Relaxed structures from a DFT study of these cases:
- an N vacancy with added H near the interface of Si2N2O on Si(001)
- an N vacancy near the interface of Si2N2O on Si(001)

They can include metastable forms and reference structures, such as a clean host or a free molecule. Learned potentials proposed many of the starting structures, and made any amorphous part.

A periodic cell (H9N49O25Si161, charge +2), relaxed in r2SCAN:
244
Lattice="11.5491 0 0 0 11.5491 0 -0.0578 0.2343 28.0609" pbc="T T T"
O 7.367 7.474 0.111
N 11.326 0.22 0.159
N 3.494 3.331 0.365
Si 6.543 11.468 0.647
Si 9.48 3.894 0.703
Si 1.374 0.33 0.89
Si 5.096 3.691 0.913
Si 5.899 7.633 0.855
Si 1.366 7.774 0.9
Si 9.705 0.095 0.971
Si 10.473 7.812 0.994
Si 2.069 4.025 1.136
Si 5.804 1.801 2.112
Si 9.617 5.865 2.075
Si 5.959 9.646 2.107
Si 1.894 9.81 2.055
Si 5.59 5.711 2.184
Si 9.521 2.063 2.256
Si 9.76 9.678 2.261
Si 1.669 2.091 2.42
Si 1.92 5.986 2.365
Si 7.644 5.822 3.443
Si 3.896 9.775 3.378
Si 3.803 1.92 3.49
Si 7.618 1.993 3.59
Si 11.467 5.789 3.595
Si 7.784 9.639 3.57
Si 0.091 9.767 3.625
Si 11.356 2.054 3.746
Si 3.829 5.936 3.682
Si 7.695 0.045 4.928
Si 3.831 0.057 4.903
Si 3.828 3.894 4.88
Si 7.662 3.95 4.905
Si 7.682 7.717 4.912
Si 11.529 7.779 4.921
Si 3.861 7.909 4.913
Si 11.51 0.093 5.03
Si 11.472 3.966 5.059
Si 1.926 0.098 6.308
Si 5.755 0.089 6.273
Si 9.574 0.076 6.35
Si 1.924 3.916 6.281
Si 5.739 3.957 6.259
Si 9.534 3.957 6.344
Si 1.921 7.81 6.269
Si 5.765 7.832 6.29
Si 9.6 7.78 6.294
Si 5.757 2.037 7.632
Si 1.932 5.86 7.617
Si 5.729 5.879 7.634
Si 1.918 2.021 7.669
Si 9.575 2.024 7.687
Si 9.583 5.876 7.688
Si 1.897 9.719 7.661
Si 5.76 9.745 7.67
Si 9.575 9.7 7.692
Si 7.652 2.049 9.041
Si 11.526 2.041 9.011
Si 3.844 2.061 9.012
Si 0.004 5.844 8.982
Si 3.819 5.861 9.013
Si 7.643 5.889 9.018
Si 3.826 9.747 9.023
Si 11.527 9.724 9.024
Si 7.655 9.752 9.058
Si 0 7.762 10.332
Si 3.82 7.795 10.343
Si -0.021 0.125 10.367
Si 7.656 0.141 10.417
Si 3.833 0.152 10.37
Si -0.011 3.951 10.397
Si 3.81 3.956 10.417
Si 7.655 3.978 10.405
Si 7.641 7.808 10.376
Si 9.613 0.136 11.734
Si 1.91 0.209 11.724
Si 1.911 7.808 11.708
Si 5.711 7.772 11.73
Si 9.613 7.775 11.657
Si 5.722 0.156 11.781
Si 1.888 3.972 11.815
Si 5.731 3.965 11.785
Si 9.602 3.981 11.751
Si 5.673 9.715 13.027
Si 9.64 9.692 12.982
Si 1.902 9.793 12.965
Si 9.621 2.056 13.115
Si 1.915 5.931 13.143
Si 9.585 5.922 13.097
Si 1.885 2.061 13.231
Si 5.738 2.076 13.198
Si 5.721 5.879 13.152
Si 7.669 9.564 14.226
Si 0.024 9.881 14.332
Si 3.737 9.755 14.397
Si 7.727 1.982 14.508
Si 7.667 5.814 14.487
Si 11.507 6.094 14.455
Si 3.827 2.097 14.63
Si 11.464 2.15 14.599
Si 3.819 5.895 14.578
Si 7.639 11.412 15.578
Si -0.028 4.223 15.828
Si 7.598 7.776 15.764
Si 3.7 7.889 15.842
Si 0.044 8.091 15.793
Si 3.848 11.61 15.84
Si 7.795 3.912 15.899
Si 11.373 11.667 15.854
Si 3.8 4.031 16.086
Si 9.571 8.253 16.928
Si 5.834 10.734 16.897
Si 5.638 8.189 17.1
Si 1.809 11.547 17.077
Si 5.88 3.673 17.25
Si 9.348 11.164 17.165
Si 9.709 4.429 17.309
Si 1.765 4.556 17.343
Si 1.839 7.781 17.374
H 1.853 10.094 17.417
O 9.26 1.042 17.997
N 9.092 9.63 18.033
N 1.65 6.142 18.087
N 6.081 2.203 18.274
H 10.07 3.362 18.264
O 1.444 3.467 18.524
Si 9.753 6.566 18.469
O 5.302 7.259 18.455
N 1.89 0.733 18.62
N 6.302 4.697 18.634
Si 6.146 0.506 18.744
N 8.247 7.179 19.06
Si 5.477 5.959 19.449
Si 8.844 1.465 19.499
Si 1.732 2.212 19.49
Si 6.651 3.27 19.52
Si 8.303 8.869 19.465
Si 1.719 9.159 19.513
N 4.846 11.186 19.587
Si 3.284 0.29 19.675
Si 1.077 6.396 19.745
N 10.986 6.904 19.694
O 0.132 9.468 19.8
N 7.494 0.478 19.878
H 7.862 6.699 19.871
O 6.813 9.378 19.91
N 3.382 2.004 20.002
N 8.252 3.024 19.979
N 4.098 5.097 20.032
O 10.128 1.151 20.433
N 2.123 7.726 20.398
N 2.502 10.456 20.441
Si 4.133 3.362 20.703
Si 10.863 8.345 20.673
Si 5.502 9.973 20.738
O 6.286 6.436 20.837
O 5.733 3.102 20.863
N 1.321 5.204 20.869
N 9.263 8.807 20.905
N 0.825 2.424 21
Si 2.988 5.42 21.287
N 4.734 8.535 21.43
Si 7.486 0.311 21.595
Si 10.841 2.026 21.605
Si 8.438 3.25 21.705
O 10.053 3.458 21.809
Si 3.09 8.047 21.831
Si 1.365 3.813 21.866
N 3.083 3.823 21.924
N 6.026 11.091 21.975
Si 5.924 7.413 22.116
Si 2.385 10.69 22.135
H 7.705 4.422 22.158
O -0.015 8.216 22.152
N 8.71 10.953 22.33
N 8.034 1.745 22.493
Si 8.706 9.271 22.461
O 3.588 11.674 22.516
N 3.051 6.519 22.574
N 7.19 8.447 22.723
O 1.073 11.379 22.749
N 2.59 9.226 22.943
Si 5.065 0.274 23.158
N 10.754 1.363 23.217
Si 9.133 0.683 23.407
N 5.143 1.981 23.355
H 6.041 2.447 23.371
N 0.808 4.191 23.492
N 5.389 6.356 23.484
H 6.804 8.816 23.595
Si 11.12 8.058 23.721
Si 0.826 1.004 23.856
O 7.958 6.053 23.878
N 10.558 6.477 23.923
N 9.748 9.102 23.903
N 2.214 2.051 23.967
Si 3.786 5.924 24.032
Si 3.884 2.569 24.3
Si 11.332 5.082 24.445
N 3.494 4.263 24.476
Si 6.538 5.932 24.622
Si 2.215 9.35 24.601
Si 1.895 3.598 24.693
Si 9.229 5.937 24.822
N 0.902 8.207 24.824
N 5.302 11.317 24.771
H 1.841 10.702 24.888
N 8.509 11.528 24.9
N 9.879 4.342 25.024
H 5.14 10.367 25.08
O 6.555 4.421 25.212
Si 9.204 9.998 25.272
O 0.565 0.648 25.428
N 3.217 6.74 25.448
O 3.471 9.264 25.699
O 6.439 7.05 25.811
N 0.651 5.542 25.91
Si 1.514 6.98 25.881
Si 5.399 0.921 26.04
N 4.13 2.049 25.98
N 6.85 1.905 26.127
O 8.068 9.16 26.095
O 8.942 6.674 26.248
Si 8.255 0.95 26.348
N 9.791 1.711 26.309
O 10.396 10.461 26.295
N 1.615 3.206 26.357
Si 9.759 3.407 26.438
Si 10.975 0.447 26.522
Si 6.866 3.575 26.582
Si 7.708 7.676 26.607
Si 3.558 7.936 26.645
Si 2.945 2.418 27.149
Si 0.783 4.409 27.26
N 8.359 3.842 27.359
N 1.989 7.697 27.392
O 5.461 11.599 27.432
O 5.78 4.194 27.572
H 10.007 8.199 27.648
N 10.779 3.951 27.703
O 4.718 8.041 27.736
O 2.422 1.001 27.813
N 8.145 0.275 28.007

A periodic cell (H9N49O25Si161, net moment 2 μB), relaxed in r2SCAN:
244
Lattice="11.5491 0 0 0 11.5491 0 -0.0578 0.2343 28.0609" pbc="T T T"
O 7.365 7.481 0.105
N 11.323 0.229 0.176
N 3.504 3.332 0.367
Si 9.492 3.911 0.724
Si 6.541 11.484 0.684
Si 1.379 0.333 0.9
Si 5.104 3.7 0.925
Si 5.901 7.63 0.869
Si 1.365 7.77 0.911
Si 9.699 0.097 0.991
Si 10.478 7.807 0.993
Si 2.078 4.023 1.149
Si 1.897 9.81 2.039
Si 5.817 1.812 2.11
Si 9.621 5.87 2.079
Si 5.963 9.643 2.101
Si 5.589 5.71 2.187
Si 9.523 2.062 2.253
Si 9.755 9.673 2.253
Si 1.669 2.087 2.416
Si 1.922 5.983 2.366
Si 7.645 5.815 3.447
Si 3.896 9.76 3.373
Si 3.806 1.92 3.484
Si 7.624 1.992 3.595
Si 11.472 5.777 3.596
Si 7.786 9.618 3.57
Si 0.092 9.75 3.613
Si 11.356 2.045 3.744
Si 3.827 5.932 3.688
Si 3.824 0.046 4.88
Si 3.83 3.885 4.867
Si 7.669 3.941 4.898
Si 7.679 7.705 4.91
Si 11.531 7.769 4.91
Si 3.861 7.902 4.907
Si 7.695 11.582 4.91
Si 11.508 0.076 5.009
Si 11.471 3.951 5.048
Si 5.75 0.061 6.25
Si 5.738 3.942 6.247
Si 1.922 0.073 6.29
Si 1.924 3.899 6.268
Si 9.538 3.94 6.338
Si 1.92 7.789 6.264
Si 5.76 7.808 6.288
Si 9.603 7.754 6.288
Si 9.575 11.595 6.331
Si 1.916 1.998 7.645
Si 5.753 2.009 7.6
Si 1.933 5.834 7.604
Si 5.725 5.853 7.626
Si 1.892 9.7 7.649
Si 9.575 1.995 7.661
Si 9.585 5.851 7.681
Si 5.753 9.724 7.656
Si 9.571 9.675 7.679
Si 3.84 2.025 8.986
Si 7.647 2.001 9.001
Si 11.524 2.002 8.99
Si 0.007 5.809 8.976
Si 3.815 5.827 9.006
Si 7.642 5.856 9.005
Si 3.821 9.715 9.014
Si 7.649 9.717 9.042
Si 11.524 9.69 9.015
Si -0.002 7.726 10.324
Si 3.817 7.759 10.332
Si 3.828 0.126 10.357
Si 7.648 0.107 10.395
Si 11.523 0.093 10.355
Si -0.011 3.906 10.385
Si 3.808 3.912 10.402
Si 7.651 3.92 10.362
Si 7.633 7.772 10.361
Si 9.606 7.734 11.638
Si 1.905 0.167 11.714
Si 5.742 3.898 11.746
Si 9.583 3.905 11.714
Si 5.707 7.731 11.715
Si 1.911 7.76 11.699
Si 9.601 11.644 11.711
Si 5.719 0.121 11.762
Si 1.886 3.906 11.805
Si 9.552 5.849 13.037
Si 1.901 9.749 12.953
Si 5.672 9.679 13.004
Si 9.629 9.656 12.962
Si 9.617 1.997 13.11
Si 5.737 5.806 13.102
Si 1.913 5.872 13.121
Si 1.879 2.002 13.246
Si 5.734 2.032 13.195
Si 7.658 9.545 14.205
Si 0.015 9.83 14.302
Si 11.466 5.978 14.374
Si 3.741 9.699 14.371
Si 7.723 1.947 14.498
Si 3.849 5.788 14.512
Si 7.661 5.774 14.46
Si 3.825 2.01 14.641
Si 11.455 2.054 14.611
Si 7.656 11.381 15.581
Si 7.579 7.747 15.727
Si 3.751 7.785 15.739
Si 11.499 7.978 15.662
Si 11.508 4.15 15.81
Si 7.799 3.885 15.892
Si 3.846 11.515 15.868
Si 11.399 11.564 15.897
Si 3.798 3.963 16.074
Si 9.536 8.22 16.899
Si 5.851 10.698 16.895
Si 1.798 7.52 16.995
Si 5.633 8.173 17.068
Si 1.84 11.564 17.074
Si 5.883 3.659 17.227
Si 9.359 11.132 17.163
Si 9.716 4.41 17.303
Si 1.757 4.473 17.299
O 9.286 1.01 18.013
N 1.643 6.077 18.024
N 9.095 9.596 18.039
N 6.081 2.191 18.273
H 10.051 3.346 18.271
H 2.115 9.677 18.299
Si 9.766 6.573 18.45
O 5.317 7.267 18.444
O 1.419 3.418 18.509
N 6.303 4.691 18.621
Si 6.158 0.494 18.73
N 1.915 0.69 18.659
N 8.268 7.157 19.096
Si 5.501 5.972 19.429
Si 8.854 1.465 19.497
Si 1.72 2.201 19.504
Si 6.645 3.267 19.508
Si 8.309 8.855 19.472
N 11.033 7.015 19.626
N 4.856 11.201 19.603
Si 3.317 0.34 19.729
Si 1.122 6.501 19.659
Si 1.719 9.463 19.718
N 7.5 0.483 19.882
H 7.92 6.679 19.923
O 6.827 9.388 19.939
O 0.116 9.609 19.919
N 3.378 2.044 20.016
N 8.245 3.023 19.976
N 4.111 5.13 20.012
N 2.139 7.882 20.316
O 10.133 1.183 20.455
Si 4.13 3.411 20.693
Si 10.873 8.389 20.684
N 2.536 10.644 20.663
N 1.34 5.3 20.81
O 6.278 6.465 20.833
Si 5.518 10.007 20.755
O 5.725 3.125 20.857
N 9.263 8.811 20.922
N 0.815 2.482 21.004
Si 3.001 5.47 21.257
N 4.739 8.584 21.441
Si 7.491 0.339 21.597
Si 10.837 2.075 21.621
Si 8.426 3.271 21.694
O 10.037 3.503 21.808
Si 1.352 3.902 21.827
Si 3.089 8.118 21.814
N 3.07 3.881 21.904
N 6.022 11.137 21.993
H 7.683 4.442 22.137
Si 5.923 7.445 22.11
O -0.006 8.212 22.163
Si 2.431 10.779 22.331
N 8.714 10.982 22.339
N 8.035 1.772 22.497
N 3.059 6.577 22.532
Si 8.707 9.297 22.468
N 7.191 8.471 22.732
O 3.613 11.718 22.808
O 1.07 11.418 22.871
N 2.596 9.243 22.997
Si 5.149 0.319 23.245
N 10.746 1.423 23.236
Si 9.133 0.716 23.418
N 5.175 2.033 23.395
H 6.051 2.536 23.433
N 0.815 4.266 23.464
N 5.388 6.387 23.472
H 6.824 8.799 23.627
Si 11.113 8.077 23.73
Si 0.811 1.088 23.909
O 7.95 6.064 23.866
N 10.54 6.501 23.929
N 9.75 9.131 23.905
N 2.198 2.128 23.973
Si 3.782 5.97 24.004
Si 3.876 2.6 24.311
Si 11.321 5.108 24.44
N 3.504 4.312 24.462
Si 6.532 5.962 24.618
Si 1.897 3.679 24.692
Si 2.205 9.35 24.655
Si 9.215 5.949 24.82
N 0.883 8.213 24.845
N 5.442 11.348 24.836
N 8.522 11.564 24.91
N 9.875 4.359 25.022
H 1.792 10.688 24.959
H 5.25 10.402 25.138
O 6.556 4.46 25.225
Si 9.213 10.033 25.277
N 3.212 6.784 25.419
O 0.572 0.716 25.471
O 3.47 9.296 25.744
O 6.441 7.102 25.785
N 0.666 5.54 25.893
Si 1.514 6.986 25.884
N 4.124 2.063 25.978
Si 5.418 0.967 26.087
O 8.082 9.186 26.098
N 6.86 1.951 26.155
O 8.928 6.689 26.24
N 9.79 1.74 26.328
O 10.416 10.489 26.284
Si 8.255 0.977 26.374
N 1.632 3.242 26.353
Si 9.759 3.436 26.45
Si 10.975 0.478 26.552
Si 6.874 3.62 26.604
Si 7.708 7.703 26.607
Si 3.557 7.944 26.659
Si 2.942 2.429 27.157
Si 0.794 4.423 27.273
N 8.367 3.886 27.369
N 1.992 7.681 27.396
O 5.44 11.653 27.477
O 5.777 4.237 27.577
H 10.024 8.187 27.641
N 10.785 3.98 27.703
O 4.723 8.022 27.738
O 2.406 1.01 27.798
N 8.14 0.283 28.009

A periodic cell (H9N49O25Si161, charge +2), relaxed in r2SCAN:
244
Lattice="11.5491 0 0 0 11.5491 0 -0.0578 0.2343 28.0609" pbc="T T T"
O 7.361 7.505 0.096
N 11.325 0.244 0.175
N 3.496 3.353 0.381
Si 9.492 3.921 0.714
Si 6.547 11.499 0.666
Si 5.897 7.647 0.849
Si 1.38 0.352 0.888
Si 5.098 3.709 0.93
Si 1.373 7.786 0.901
Si 9.704 0.105 0.978
Si 10.48 7.812 0.991
Si 2.068 4.04 1.15
Si 5.81 1.814 2.128
Si 9.627 5.873 2.09
Si 5.961 9.651 2.104
Si 1.898 9.817 2.052
Si 5.598 5.723 2.191
Si 9.525 2.07 2.258
Si 9.759 9.674 2.255
Si 1.677 2.098 2.428
Si 1.925 5.998 2.373
Si 3.898 9.75 3.379
Si 3.807 1.899 3.496
Si 7.649 5.804 3.451
Si 7.628 1.974 3.6
Si 11.476 5.773 3.602
Si 7.786 9.609 3.568
Si 0.093 9.741 3.621
Si 11.36 2.028 3.749
Si 3.833 5.918 3.689
Si 3.83 3.871 4.883
Si 7.666 3.928 4.91
Si 7.683 7.691 4.92
Si 11.53 7.755 4.93
Si 3.863 7.883 4.924
Si 3.829 11.576 4.9
Si 7.696 11.562 4.923
Si 11.51 0.062 5.027
Si 11.476 3.942 5.06
Si 1.927 3.866 6.282
Si 5.742 3.907 6.261
Si 9.539 3.906 6.345
Si 9.6 7.725 6.305
Si 1.922 7.759 6.278
Si 5.767 7.775 6.302
Si 1.926 11.592 6.304
Si 5.755 11.58 6.264
Si 9.575 11.566 6.344
Si 5.751 1.974 7.618
Si 1.93 5.803 7.626
Si 5.73 5.815 7.649
Si 1.915 1.963 7.662
Si 9.575 1.963 7.675
Si 9.579 5.814 7.701
Si 9.572 9.646 7.695
Si 1.895 9.667 7.665
Si 5.756 9.691 7.671
Si 3.843 1.975 9.001
Si 7.647 1.95 9.016
Si 11.524 1.955 9.001
Si 0.002 5.756 8.991
Si 3.819 5.774 9.025
Si 7.642 5.785 9.042
Si 11.525 9.65 9.026
Si 3.826 9.674 9.025
Si 7.651 9.673 9.059
Si -0.006 7.682 10.326
Si 3.818 7.716 10.341
Si -0.017 3.849 10.399
Si 7.641 3.839 10.41
Si 3.803 3.853 10.419
Si 7.634 7.724 10.372
Si 3.826 11.625 10.372
Si 7.647 11.611 10.414
Si 11.522 11.597 10.369
Si 9.607 7.676 11.647
Si 1.905 0.109 11.727
Si 9.594 3.808 11.748
Si 1.907 7.703 11.698
Si 5.711 7.671 11.73
Si 9.604 11.591 11.731
Si 1.883 3.829 11.816
Si 5.719 3.807 11.796
Si 5.717 11.616 11.783
Si 9.528 5.773 13.018
Si 5.671 9.627 13.017
Si 9.626 9.603 12.968
Si 1.896 9.686 12.953
Si 5.731 5.742 13.107
Si 1.91 5.801 13.103
Si 9.64 1.907 13.182
Si 1.877 1.928 13.272
Si 5.695 1.936 13.267
Si 7.666 9.499 14.222
Si 11.448 5.851 14.329
Si 0.016 9.756 14.312
Si 3.735 9.634 14.374
Si 7.717 1.894 14.535
Si 3.841 5.703 14.503
Si 7.66 5.718 14.465
Si 3.767 1.883 14.739
Si 11.503 1.926 14.704
Si 11.432 7.848 15.572
Si 7.643 11.334 15.601
Si 3.756 7.708 15.702
Si 7.558 7.695 15.727
Si 11.509 4.07 15.821
Si 7.804 3.847 15.907
Si 3.74 11.347 15.991
Si 11.472 11.394 16.017
Si 3.786 3.9 16.086
Si 1.755 7.454 16.907
Si 9.52 8.168 16.89
Si 5.835 10.673 16.918
Si 5.619 8.157 17.063
Si 5.881 3.654 17.243
Si 9.366 11.089 17.182
Si 9.726 4.38 17.324
Si 1.755 4.468 17.316
Si 1.803 11.12 17.528
H 1.632 8.593 17.838
O 9.309 0.976 18.014
N 1.642 6.079 17.983
N 9.089 9.547 18.021
N 6.092 2.2 18.28
H 10.081 3.312 18.278
O 5.324 7.28 18.442
Si 9.771 6.558 18.472
O 1.402 3.494 18.565
N 6.309 4.703 18.611
Si 6.18 0.51 18.741
N 1.985 0.837 18.661
N 8.272 7.133 19.119
Si 5.523 5.994 19.432
Si 8.886 1.479 19.495
Si 1.753 2.28 19.546
Si 6.663 3.285 19.512
Si 8.306 8.837 19.48
Si 1.148 6.576 19.623
N 11.051 7.065 19.59
Si 1.684 9.619 19.559
N 4.873 11.254 19.615
Si 3.352 0.432 19.766
N 7.527 0.501 19.88
O 6.833 9.413 19.915
O 0.084 9.677 19.891
N 8.265 3.041 19.962
N 4.128 5.172 20.005
H 7.947 6.663 19.96
N 3.412 2.124 20.066
N 2.143 8.008 20.203
O 10.172 1.231 20.45
N 2.518 10.716 20.62
Si 4.16 3.482 20.728
Si 10.889 8.436 20.664
N 1.359 5.387 20.791
O 6.286 6.502 20.833
Si 5.538 10.046 20.752
O 5.757 3.185 20.871
N 9.267 8.824 20.917
N 0.835 2.557 21.03
Si 3.018 5.54 21.24
N 4.745 8.635 21.415
Si 7.511 0.371 21.598
Si 10.856 2.131 21.627
Si 8.438 3.305 21.685
Si 3.078 8.206 21.743
O 10.046 3.553 21.803
Si 1.36 3.992 21.829
N 3.078 3.968 21.915
N 6.043 11.173 21.994
H 7.691 4.478 22.113
Si 5.917 7.49 22.102
O 0.008 8.243 22.14
Si 2.42 10.838 22.29
N 8.741 11.015 22.329
N 8.052 1.806 22.49
N 3.065 6.669 22.489
Si 8.713 9.329 22.46
O 3.62 0.221 22.75
N 7.188 8.519 22.719
O 1.071 11.479 22.853
N 2.589 9.304 22.955
Si 5.146 0.361 23.227
N 10.755 1.478 23.243
Si 9.151 0.752 23.41
N 5.184 2.076 23.389
H 6.063 2.574 23.423
N 0.828 4.336 23.47
N 5.382 6.43 23.46
H 6.801 8.885 23.591
Si 11.119 8.108 23.708
Si 0.823 1.137 23.905
O 7.939 6.092 23.856
N 10.535 6.537 23.922
N 9.757 9.16 23.894
N 2.211 2.177 23.971
Si 3.77 6.032 23.974
Si 3.889 2.654 24.305
Si 11.321 5.155 24.449
N 3.514 4.368 24.457
Si 6.521 6 24.61
Si 2.211 9.391 24.616
Si 1.911 3.727 24.681
Si 9.207 5.982 24.806
N 0.89 8.252 24.82
N 5.42 11.386 24.822
H 1.799 10.727 24.934
N 8.53 11.591 24.901
N 9.876 4.393 25.021
H 5.213 10.441 25.121
O 6.548 4.501 25.236
Si 9.223 10.058 25.265
N 3.199 6.825 25.404
O 0.586 0.76 25.471
O 3.474 9.332 25.716
O 6.43 7.145 25.775
N 0.642 5.598 25.915
Si 1.505 7.034 25.873
N 4.132 2.111 25.977
Si 5.416 1 26.074
O 8.095 9.219 26.102
N 6.865 1.976 26.151
O 8.916 6.713 26.232
N 9.793 1.766 26.333
N 1.64 3.297 26.346
O 10.425 10.518 26.278
Si 8.26 1.002 26.358
Si 9.762 3.464 26.442
Si 10.981 0.506 26.538
Si 6.875 3.646 26.598
Si 7.704 7.736 26.592
Si 3.557 7.985 26.636
Si 2.941 2.467 27.143
Si 0.789 4.464 27.267
N 8.369 3.909 27.369
N 1.992 7.728 27.388
O 5.441 11.685 27.471
O 5.782 4.235 27.594
H 10.021 8.183 27.641
N 10.789 3.994 27.707
O 4.713 8.048 27.733
O 2.402 1.049 27.796
N 8.144 0.301 28.009

A periodic cell (H9N49O25Si161, charge +1, net moment 1 μB), relaxed in r2SCAN:
244
Lattice="11.5491 0 0 0 11.5491 0 -0.0578 0.2343 28.0609" pbc="T T T"
O 7.359 7.503 0.094
N 11.324 0.242 0.171
N 3.497 3.351 0.377
Si 9.491 3.918 0.718
Si 6.542 11.498 0.669
Si 1.379 0.349 0.889
Si 5.099 3.709 0.928
Si 5.894 7.646 0.851
Si 1.37 7.785 0.903
Si 9.7 0.102 0.979
Si 10.479 7.809 0.99
Si 2.069 4.036 1.152
Si 1.896 9.817 2.046
Si 5.811 1.814 2.117
Si 9.624 5.871 2.086
Si 5.96 9.65 2.1
Si 5.592 5.721 2.185
Si 9.522 2.065 2.254
Si 9.755 9.672 2.25
Si 1.672 2.094 2.422
Si 1.923 5.995 2.37
Si 7.645 5.804 3.448
Si 3.896 9.748 3.378
Si 3.805 1.902 3.49
Si 7.624 1.975 3.597
Si 11.474 5.77 3.6
Si 7.784 9.606 3.567
Si 0.089 9.739 3.618
Si 11.356 2.028 3.746
Si 3.829 5.919 3.689
Si 3.829 3.869 4.875
Si 7.665 3.925 4.904
Si 7.679 7.689 4.917
Si 11.528 7.753 4.925
Si 3.862 7.883 4.921
Si 3.825 11.577 4.891
Si 7.693 11.562 4.916
Si 11.505 0.06 5.02
Si 11.472 3.938 5.055
Si 1.924 3.868 6.276
Si 5.739 3.909 6.257
Si 9.536 3.909 6.343
Si 9.598 7.723 6.303
Si 1.919 7.759 6.275
Si 5.764 7.775 6.302
Si 1.921 11.592 6.298
Si 5.751 11.579 6.258
Si 9.572 11.566 6.34
Si 5.749 1.973 7.61
Si 1.929 5.8 7.62
Si 5.728 5.813 7.647
Si 1.913 1.964 7.654
Si 9.572 1.963 7.67
Si 9.576 5.812 7.7
Si 9.568 9.645 7.692
Si 1.892 9.668 7.661
Si 5.753 9.692 7.668
Si 3.839 1.977 8.995
Si 7.643 1.951 9.011
Si 11.521 1.956 8.997
Si 0.001 5.758 8.99
Si 3.815 5.776 9.022
Si 7.639 5.788 9.043
Si 3.821 9.674 9.024
Si 11.522 9.651 9.024
Si 7.647 9.674 9.058
Si -0.007 7.681 10.326
Si 3.815 7.715 10.34
Si -0.017 3.849 10.399
Si 7.64 3.837 10.408
Si 3.803 3.853 10.417
Si 7.631 7.725 10.374
Si 3.824 11.628 10.37
Si 7.645 11.613 10.413
Si 11.52 11.598 10.367
Si 9.606 7.679 11.647
Si 1.902 0.11 11.727
Si 9.591 3.809 11.748
Si 1.905 7.704 11.7
Si 5.705 7.675 11.728
Si 9.601 11.592 11.729
Si 1.883 3.83 11.816
Si 5.717 3.808 11.794
Si 5.713 11.618 11.781
Si 9.529 5.775 13.018
Si 5.67 9.629 13.015
Si 9.625 9.606 12.97
Si 1.895 9.687 12.957
Si 5.73 5.743 13.108
Si 1.909 5.803 13.105
Si 9.639 1.907 13.184
Si 1.877 1.928 13.274
Si 5.695 1.938 13.269
Si 7.66 9.505 14.217
Si 11.446 5.853 14.329
Si 0.013 9.757 14.313
Si 3.736 9.637 14.374
Si 7.715 1.895 14.534
Si 3.841 5.704 14.504
Si 7.658 5.723 14.463
Si 3.767 1.883 14.739
Si 11.502 1.925 14.705
Si 11.44 7.849 15.575
Si 7.649 11.335 15.603
Si 3.762 7.71 15.703
Si 7.563 7.702 15.723
Si 11.51 4.072 15.822
Si 7.805 3.85 15.906
Si 3.741 11.345 15.995
Si 11.471 11.392 16.022
Si 3.786 3.899 16.089
Si 1.762 7.454 16.905
Si 9.522 8.168 16.888
Si 5.839 10.674 16.916
Si 5.625 8.16 17.06
Si 5.883 3.656 17.238
Si 9.366 11.09 17.178
Si 9.727 4.38 17.321
Si 1.755 4.466 17.312
Si 1.805 11.12 17.525
H 1.656 8.587 17.845
O 9.311 0.977 18.016
N 1.645 6.077 17.983
N 9.092 9.548 18.025
N 6.092 2.201 18.282
H 10.073 3.311 18.278
O 5.327 7.283 18.442
Si 9.772 6.558 18.466
O 1.402 3.496 18.567
N 6.31 4.704 18.612
Si 6.181 0.509 18.738
N 1.99 0.84 18.66
N 8.274 7.133 19.122
Si 5.525 5.996 19.429
Si 8.885 1.48 19.494
Si 1.754 2.28 19.544
Si 6.662 3.286 19.511
Si 8.309 8.838 19.476
Si 1.149 6.576 19.618
N 11.052 7.065 19.589
Si 1.685 9.621 19.552
N 4.875 11.256 19.617
Si 3.353 0.433 19.764
N 7.527 0.502 19.881
O 6.836 9.413 19.92
O 0.087 9.678 19.895
N 8.264 3.041 19.964
N 4.129 5.175 20.006
H 7.954 6.665 19.965
N 3.412 2.125 20.07
N 2.144 8.008 20.202
O 10.17 1.232 20.452
N 2.519 10.716 20.619
Si 4.161 3.485 20.729
Si 10.89 8.434 20.661
N 1.358 5.389 20.791
O 6.285 6.503 20.834
Si 5.538 10.048 20.75
O 5.757 3.188 20.872
N 9.269 8.824 20.916
N 0.834 2.559 21.03
Si 3.017 5.542 21.238
N 4.745 8.637 21.416
Si 7.511 0.371 21.597
Si 10.856 2.132 21.627
Si 8.437 3.304 21.685
Si 3.076 8.207 21.74
O 10.044 3.553 21.806
Si 1.36 3.994 21.827
N 3.079 3.971 21.915
N 6.043 11.173 21.995
H 7.69 4.476 22.116
Si 5.916 7.491 22.101
O 0.007 8.239 22.14
Si 2.419 10.838 22.287
N 8.74 11.015 22.328
N 8.05 1.806 22.492
N 3.065 6.67 22.489
Si 8.714 9.329 22.457
N 7.189 8.517 22.72
O 3.619 0.218 22.754
O 1.071 11.48 22.852
N 2.585 9.304 22.953
Si 5.145 0.361 23.227
N 10.754 1.478 23.243
Si 9.15 0.751 23.412
N 5.181 2.077 23.387
H 6.061 2.573 23.425
N 0.828 4.337 23.469
N 5.381 6.43 23.46
H 6.808 8.874 23.598
Si 11.118 8.106 23.707
Si 0.821 1.137 23.906
O 7.939 6.089 23.855
N 10.533 6.535 23.922
N 9.756 9.159 23.892
N 2.21 2.177 23.97
Si 3.769 6.032 23.973
Si 3.887 2.653 24.306
Si 11.32 5.153 24.45
N 3.514 4.367 24.457
Si 6.52 5.997 24.609
Si 2.207 9.389 24.614
Si 1.91 3.727 24.682
Si 9.206 5.978 24.806
N 0.889 8.248 24.818
N 5.42 11.386 24.821
H 1.791 10.722 24.933
N 8.527 11.589 24.9
N 9.875 4.39 25.019
H 5.212 10.441 25.119
O 6.549 4.497 25.231
Si 9.222 10.057 25.264
N 3.198 6.825 25.402
O 0.584 0.759 25.47
O 3.472 9.332 25.713
O 6.431 7.142 25.773
N 0.643 5.595 25.914
Si 1.505 7.032 25.874
N 4.13 2.109 25.976
Si 5.415 0.999 26.076
N 6.863 1.975 26.149
O 8.094 9.215 26.097
O 8.915 6.709 26.231
N 9.791 1.764 26.328
N 1.639 3.295 26.345
O 10.426 10.516 26.272
Si 8.257 0.999 26.361
Si 9.76 3.461 26.442
Si 10.98 0.505 26.54
Si 6.874 3.644 26.598
Si 7.703 7.733 26.593
Si 3.554 7.985 26.636
Si 2.939 2.465 27.146
Si 0.789 4.461 27.27
N 8.367 3.907 27.367
N 1.991 7.728 27.386
O 5.439 11.68 27.467
O 5.779 4.24 27.587
H 10.021 8.181 27.639
N 10.787 3.993 27.704
O 4.714 8.049 27.728
O 2.399 1.044 27.79
N 8.141 0.298 28.004
